Calculated properties

r²SCAN gives the (001) surface of Mg₂B₂₅ (space group P-4n2) (terminated by Mg over 2 B) a work function of 4.32 eV.